Calculated properties

[r2SCAN] YZn2Ga (P6_3/mmc, no. 194): ε″ (interband, 3 eV) = 17, ε″ (interband, 5 eV) = 6.3
[r2SCAN] Zr3Cr8Al (P1, no. 1): calculated band gap = 0.00 eV